DFT results

Task: estimate the r2SCAN result for the 121Sb Mössbauer spectrum of Ta2NbSb (P42/mmc).
Answer: Sb IS vs. InSb 3.64 mm/s, Mössbauer quadrupole coupling of antimony -0.74 mm/s, zz component of the Sb electric-field-gradient tensor in its principal axis system 1.69 ×10²¹ V/m² and electric field gradient asymmetry η at the antimony nucleus 0.59

Task: estimate the r2SCAN+rVV10 result for the 121Sb Mössbauer spectrum of RbCdSb (rubidium cadmium antimonide) (P63/mmc, No. 194).
Answer: Sb IS vs. InSb 0.95 mm/s, Mössbauer quadrupole coupling of antimony 7.85 mm/s, zz component of the Sb electric-field-gradient tensor in its principal axis system -17.9 ×10²¹ V/m² and electric field gradient asymmetry η at the antimony nucleus 0.00

Task: estimate the r2SCAN result for the 121Sb Mössbauer spectrum of Y10Si3Sb3 (P-62m, No. 189).
Answer: Sb IS vs. InSb 1.65 mm/s, Mössbauer quadrupole coupling of antimony -4.20 mm/s, zz component of the Sb electric-field-gradient tensor in its principal axis system 9.58 ×10²¹ V/m² and electric field gradient asymmetry η at the antimony nucleus 0.25

Task: estimate the r2SCAN result for the 121Sb Mössbauer spectrum of Pd3ZnSb (palladium zinc antimonide) (P21/m, No. 11).
Answer: Sb IS vs. InSb 1.00 mm/s, Mössbauer quadrupole coupling of antimony -4.53 mm/s, zz component of the Sb electric-field-gradient tensor in its principal axis system 10.3 ×10²¹ V/m² and electric field gradient asymmetry η at the antimony nucleus 0.67

Q: What does r2SCAN give for the 121Sb Mössbauer spectrum of BaPd4CuSb2 (barium palladium copper antimonide) (R-3m, No. 166)?
A: The Sb IS vs. InSb is 1.56 mm/s, the Mössbauer quadrupole coupling of antimony is 1.28 mm/s, the zz component of the Sb electric-field-gradient tensor in its principal axis system is -2.92 ×10²¹ V/m² and the electric field gradient asymmetry η at the antimony nucleus is 0.00.

Q: What does r2SCAN give for the 121Sb Mössbauer spectrum of Pd8B2Sb (C2/m, No. 12)?
A: The Sb IS vs. InSb is 1.48 mm/s, the Mössbauer quadrupole coupling of antimony is -3.45 mm/s, the zz component of the Sb electric-field-gradient tensor in its principal axis system is 7.88 ×10²¹ V/m² and the electric field gradient asymmetry η at the antimony nucleus is 0.72.

Task: estimate the r2SCAN result for the 121Sb Mössbauer spectrum of Y4C2Sb (Cmcm).
Answer: Sb IS vs. InSb 1.52 mm/s, Mössbauer quadrupole coupling of antimony 4.81 mm/s, zz component of the Sb electric-field-gradient tensor in its principal axis system -11.0 ×10²¹ V/m² and electric field gradient asymmetry η at the antimony nucleus 0.12

Task: estimate the r2SCAN result for the 121Sb Mössbauer spectrum of Tb3Cu3Sb4 (I-43d).
Answer: Sb IS vs. InSb 1.22 mm/s, Mössbauer quadrupole coupling of antimony 7.39 mm/s, zz component of the Sb electric-field-gradient tensor in its principal axis system -16.9 ×10²¹ V/m² and electric field gradient asymmetry η at the antimony nucleus 0.00

Q: What does r2SCAN give for the 121Sb Mössbauer spectrum of GaV4C2Sb (P-6m2, No. 187)?
A: The Sb IS vs. InSb is 0.13 mm/s, the Mössbauer quadrupole coupling of antimony is 10.95 mm/s, the zz component of the Sb electric-field-gradient tensor in its principal axis system is -25.0 ×10²¹ V/m² and the electric field gradient asymmetry η at the antimony nucleus is 0.00.

Q: What does r2SCAN give for the 121Sb Mössbauer spectrum of Ta4C2SbP (P-6m2)?
A: The Sb IS vs. InSb is 1.04 mm/s, the Mössbauer quadrupole coupling of antimony is 4.79 mm/s, the zz component of the Sb electric-field-gradient tensor in its principal axis system is -10.9 ×10²¹ V/m² and the electric field gradient asymmetry η at the antimony nucleus is 0.00.

Task: estimate the r2SCAN+rVV10 result for the 121Sb Mössbauer spectrum of AgSbP2S6 (P-1).
Answer: Sb IS vs. InSb -7.47 mm/s, Mössbauer quadrupole coupling of antimony 3.85 mm/s, zz component of the Sb electric-field-gradient tensor in its principal axis system -8.79 ×10²¹ V/m² and electric field gradient asymmetry η at the antimony nucleus 0.24

Task: estimate the r2SCAN+rVV10 result for the 121Sb Mössbauer spectrum of Tl2NaSbS4 (Pmn21, No. 31).
Answer: Sb IS vs. InSb 2.60 mm/s, Mössbauer quadrupole coupling of antimony -1.86 mm/s, zz component of the Sb electric-field-gradient tensor in its principal axis system 4.25 ×10²¹ V/m² and electric field gradient asymmetry η at the antimony nucleus 0.36

Task: estimate the r2SCAN+rVV10 result for the 121Sb Mössbauer spectrum of GeSbS (Pnna, No. 52).
Answer: Sb IS vs. InSb -2.40 mm/s, Mössbauer quadrupole coupling of antimony 8.48 mm/s, zz component of the Sb electric-field-gradient tensor in its principal axis system -19.3 ×10²¹ V/m² and electric field gradient asymmetry η at the antimony nucleus 0.24

Q: What does r2SCAN+rVV10 give for the 121Sb Mössbauer spectrum of SrCaAgSb (strontium calcium silver antimonide) (F-43m, No. 216)?
A: The Sb IS vs. InSb is 0.71 mm/s and the Mössbauer quadrupole coupling of antimony is 0.00 mm/s.

Task: estimate the r2SCAN result for the 121Sb Mössbauer spectrum of Ni2CuSb (nickel copper antimonide) (I4/mmm, No. 139).
Answer: Sb IS vs. InSb 3.28 mm/s and Mössbauer quadrupole coupling of antimony 0.00 mm/s

Q: What does r2SCAN give for the 121Sb Mössbauer spectrum of Pd2BiSb (palladium bismuth antimonide) (Pbcm, No. 57)?
A: The Sb IS vs. InSb is -0.48 mm/s, the Mössbauer quadrupole coupling of antimony is -1.53 mm/s, the zz component of the Sb electric-field-gradient tensor in its principal axis system is 3.50 ×10²¹ V/m² and the electric field gradient asymmetry η at the antimony nucleus is 0.72.